First-principles data

| Formula | System | Method | Remark | Result |
|---|---|---|---|---|
| hydroxylated (101) face of α-cristobalite (SiO2) bearing 4.9 Q³ silanols per nm² | etch step (*O)3SiCl + H2O(g) → (*O)3Si(OH) + HCl(g) (H2O replacing Cl), 1.63 nm² cell | HSE06-D3(BJ)//r2SCAN+rVV10 | - | position of the slab's lowest empty electronic level after the step and loss of any gaseous product (vacuum level set to zero) -1.45 eV |
| amorphous Al2O3 with 7.2 OH per nm² | reaction O-H* + MoCl5 → O-MoCl4* + HCl at a full inhibitor layer of aniline (bound by aniline + OH* → C6H6N* + H2O; 4.5 per nm²), 1.11 nm² cell | r2SCAN+rVV10 | not checked against measurements; from a constrained structure, not a true saddle; one patch of a glass that a learned potential made; the slab has a lower form | ΔE‡ relative to the separated reactants 3.30 eV; activation barrier from the adsorbed state 3.95 eV; TS energy on the inhibited surface relative to that on the uninhibited surface, each at its best site 4.62 eV |
| NiSi2(111)-Si surface carrying an atomic H adlayer | 1.15 nm² cell | optB88-vdW//rev-vdW-DF2 | not checked against measurements; the surface itself rearranges | mean formation energy per adsorbate at 15.6 per nm², against H2(g) -0.05 eV; mean formation energy per adsorbate at 18.2 per nm², against H2(g) -0.01 eV; mean formation energy per adsorbate at 23.4 per nm², against H2(g) 0.08 eV |
| (-111)-oriented monoclinic HfO2 after surface hydroxylation (2.3 × 10¹⁴ terminal and 2.3 × 10¹⁴ bridging OH groups/cm²) | C atom (bonded to 2 H, C and Si) of intact adsorbed (3-aminopropyl)triethoxysilane, coverage 0.76 per nm² | r2SCAN ΔSCF on r2SCAN+rVV10 geometries | not checked against measurements; partly dissociated, with a bond stretched by over 18%; a bond of the surface opens | core-level C 1s binding-energy shift (relative to C bonded to 2 H, C and Si in gaseous APTES) -0.74 eV; initial-state part of the C 1s shift (relative to C bonded to 2 H, C and Si in gaseous APTES) 0.37 eV; final-state (screening) part of the C 1s shift (relative to C bonded to 2 H, C and Si in gaseous APTES) -1.11 eV |